First-principles data

[HISS+SOC] Na3Li3TePo2 (Imm2), ε = +2.25% along [001], all other strain components zero: theoretical band gap = 2.04 eV
[DFT-HSE06] Pt2Pd (I4/mmm): theoretical band gap = 0.00 eV
[HSE12] LaAuPdGe2 (I-4m2): theoretical band gap = 0.00 eV
[DFT-HSE06] In3AlAs2SbP (Cm): theoretical band gap = 0.75 eV
[HSE12s+SOC] PbHg3ZnS5 (R3m), on the lattice of CdHg3ZnS5: theoretical band gap = 1.13 eV
[DFT-HSE06] MoCo (P4/mmm), under biaxial strain of +1% in the (001) plane: theoretical band gap = 0.00 eV
[rVV10] Ti2Nb2SeS (Imma): theoretical band gap = 0.00 eV
[evGW@r²SCAN] CaH4O2Br2 (C2/m): theoretical band gap = 8.79 eV
[DFT-HSE06] hexagonal ZnSe: theoretical band gap = 2.48 eV [expt.: band gap 2.8 eV (wurtzite, 0 K, direct)]
[DFT-HSE06] TaNbRh4Al6 (I4/mmm): theoretical band gap = 0.00 eV
[DFT-PBEsol] BaPtZn3 (I4mm): theoretical band gap = 0.00 eV
[optPBE-vdW] Cu2ZnY2Se5 (Cm), lattice parameters set to Cu2ZnIn2Se5 values: theoretical band gap = 0.79 eV
[evGW0@r²SCAN] ZnGa2Se4 (P-42m): theoretical band gap = 2.52 eV [expt.: ZnGa2Se4 (phase not stated): band gap 2.2 eV (298 K, approximate; structure uncertain)]
[DFT-HSE06] SrInGeH (P3m1), lattice parameters set to SrInSnH values: theoretical band gap = 0.46 eV
[HISS] Cr2WRh9 (P-3m1) (remark: doubtful: the cell isn't fully relaxed): theoretical band gap = 0.00 eV
[DFT-HSE06] β-MoB (Cmcm), +1% biaxial strain in the (010) plane, other dimensions held: theoretical band gap = 0.00 eV [expt.: unstrained MoB (β, Cmcm): band gap 0 eV (metallic, no gap)]
[DFT-PBEsol] Cu2CdSiSe4 (Pmn21), +1% uniaxial strain along [100]: theoretical band gap = 0.37 eV
[GFN1-xTB (tight binding)] Si2Ge3C (Imm2), +1% biaxial strain in the (001) plane, other dimensions held: theoretical band gap = 0.00 eV
[DFT-HSE06] Lu2O2Se (P-3m1): theoretical band gap = 3.03 eV
[B3PW91] Li2CN2 (I4/mmm): theoretical band gap = 5.51 eV
[HSE06+D3(BJ)] Bi3AsO4F4 (P1): theoretical band gap = 4.56 eV
[DD-r²SCANH] Sr4TiSnO8 (C2/m): theoretical band gap = 5.98 eV
[DFT-HSE06] In2AlGaN3Sb (Cm): theoretical band gap = 0.00 eV
[DFT-r2SCAN] In2Al4P3As3 (P3m1): theoretical band gap = 1.07 eV